Within r²SCAN, Cs4Tl4Te4SeS [P-1] (-2.25% biaxial strain in the (001) plane, other dimensions held) is found to have an average nearest-neighbour interatomic distance of 3.014 Å, a minimum distance from S to its nearest neighbors of 2.621 Å and a longest S–neighbour distance in the first coordination sphere of 2.621 Å.
Within GGA-PBEsol, trigonal Ca2SbI [P3m1, trigonal] (on the lattice of Ca2BiI) is found to have an average nearest-neighbour interatomic distance of 3.108 Å and an average nearest-neighbor distance at the 6-coordinate Sb site of 3.113 Å.
trigonal Ta4Mo2C3 [P3m1, trigonal] (on the lattice of Ta4Cr2C3) was studied in r²SCAN, where its average nearest-neighbour interatomic distance equals 2.120 Å and its average nearest-neighbor distance at the 3-coordinate Mo site equals 2.094 Å.
monoclinic IrCo2Ni8 [C2/m, monoclinic] (-3% uniaxial strain along [010], other dimensions held) was studied in GGA-PBEsol, where its average nearest-neighbour interatomic distance equals 2.412 Å, its minimum distance from Ni to its nearest neighbors equals 2.402 Å and its longest Ni–neighbour distance in the first coordination sphere equals 2.564 Å.
Within GGA-PBEsol, PdAg6Au2In3 [P3m1] (on the lattice of PdNi6Au2In3) is found to have an average nearest-neighbour interatomic distance of 2.610 Å and a d_avg (Ag site to first-shell neighbours) of 2.719 Å.
Within r2SCAN+rVV10, monoclinic VMnSe5 [P21/m, monoclinic] (on the lattice of NbMnSe5) is found to have an average nearest-neighbour interatomic distance of 2.449 Å and an average nearest-neighbor distance at the 8-coordinate V site of 2.617 Å.
Ti3AlC2 MAX phase (+1.5% shear strain between [1-100] and [0001]) was studied in r²SCAN, where its average nearest-neighbour interatomic distance equals 2.221 Å, its minimum distance from Al to its nearest neighbors equals 2.865 Å and its longest Al–neighbour distance in the first coordination sphere equals 3.069 Å.
rhombohedral Ge4SnS3Te2 [R3m, rhombohedral] (on the lattice of Cd4SnS3Te2) was studied in r2SCAN+rVV10, where its average nearest-neighbour interatomic distance equals 2.715 Å and its average nearest-neighbor distance at the 6-coordinate Ge site equals 2.862 Å.
hexagonal BaNiO3 [P63mc, hexagonal] (+2.25% biaxial strain in the (0001) plane, other dimensions held) was studied in GGA-PBEsol, where its average nearest-neighbour interatomic distance equals 2.067 Å, its minimum distance from Ni to its nearest neighbors equals 1.873 Å and its longest Ni–neighbour distance in the first coordination sphere equals 1.877 Å.
Within GGA-PBEsol, rhombohedral Co3Ge2Se2 [R-3m, rhombohedral] (on the lattice of Co3Ge2S2) is found to have an average nearest-neighbour interatomic distance of 2.283 Å and an average nearest-neighbor distance at the 3-coordinate Se site of 2.197 Å.
cubic Cu3IrCd8 [Pm-3m, cubic] (on the lattice of Cu3IrIn8) was studied in r²SCAN, where its average nearest-neighbour interatomic distance equals 2.734 Å and its average nearest-neighbor distance at the 4-coordinate Cd site equals 2.734 Å.
Within HSE, ScBiO4 [Cmmm] (+1% biaxial strain in the (010) plane, other dimensions held) is found to have an average nearest-neighbour interatomic distance of 2.096 Å, a minimum distance from O to its nearest neighbors of 2.063 Å and a longest O–neighbour distance in the first coordination sphere of 2.144 Å.
Within r²SCAN, Hf2Nb3Te4 [Cm] (+3.6% shear strain between [001] and [010]) is found to have an average nearest-neighbour interatomic distance of 2.845 Å, a minimum distance from Nb to its nearest neighbors of 2.826 Å and a longest Nb–neighbour distance in the first coordination sphere of 3.068 Å.
Within r²SCAN, delta-Al3Ni2 (+1.5% shear strain between [1-100] and [0001]) is found to have an average nearest-neighbour interatomic distance of 2.417 Å, a minimum distance from Ni to its nearest neighbors of 2.414 Å and a longest Ni–neighbour distance in the first coordination sphere of 2.721 Å.
Sn5S4Se [I4/m] (on the lattice of Pb5S4Se) was studied in GGA-PBEsol, where its average nearest-neighbour interatomic distance equals 2.872 Å and its average nearest-neighbor distance at the 6-coordinate Sn site equals 2.972 Å.
δ′-NbN (+2.25% shear strain between [0001] and [1-100]) was studied in r²SCAN, where its average nearest-neighbour interatomic distance equals 2.190 Å, its minimum distance from N to its nearest neighbors equals 2.187 Å and its longest N–neighbour distance in the first coordination sphere equals 2.236 Å.
Within r2SCAN+D3(BJ), trigonal W2SnS6 [P3m1, trigonal] (-3% biaxial strain in the (0001) plane, other dimensions held) is found to have an average nearest-neighbour interatomic distance of 2.435 Å, a minimum distance from Sn to its nearest neighbors of 2.483 Å and a longest Sn–neighbour distance in the first coordination sphere of 2.484 Å.
Within r2SCAN+D3(BJ), MgSn3O4 [I4mm] (on the lattice of CdSn3O4) is found to have an average nearest-neighbour interatomic distance of 2.070 Å and an average nearest-neighbor distance at the 4-coordinate Mg site of 1.994 Å.
orthorhombic CuAg3V4O12 [Immm, orthorhombic] (+3% biaxial strain in the (001) plane, other dimensions held) was studied in GGA-PBEsol, where its average nearest-neighbour interatomic distance equals 2.004 Å, its minimum distance from Cu to its nearest neighbors equals 2.059 Å and its longest Cu–neighbour distance in the first coordination sphere equals 2.059 Å.
monoclinic Y3Ni4Zn2 [C2/m, monoclinic] (on the lattice of Sc3Ni4Zn2) was studied in r²SCAN, where its average nearest-neighbour interatomic distance equals 2.466 Å and its d_avg (Y site to first-shell neighbours) equals 2.839 Å.
Within r²SCAN, trigonal CrRhF6 [P-31c, trigonal] (on the lattice of CuRhF6) is found to have an average nearest-neighbour interatomic distance of 1.922 Å and an average nearest-neighbor distance at the 6-coordinate Cr site of 1.913 Å.
Within r²SCAN, In6AlAs2Bi5 [Cm] (on the lattice of In6AlAs2Sb5) is found to have an average nearest-neighbour interatomic distance of 2.700 Å and an average nearest-neighbor distance at the 4-coordinate Bi site of 2.825 Å.
Within r2SCAN+D3(BJ), orthorhombic ZrTe5 [Cmcm, orthorhombic] (+0.75% shear strain between [001] and [010]) is found to have an average nearest-neighbour interatomic distance of 2.885 Å, a minimum distance from Zr to its nearest neighbors of 2.962 Å and a longest Zr–neighbour distance in the first coordination sphere of 2.998 Å.
MoCo7 [Pmmm] (on the lattice of FeCo7) was studied in r²SCAN, where its average nearest-neighbour interatomic distance equals 2.426 Å and its average nearest-neighbor distance at the 12-coordinate Mo site equals 2.550 Å.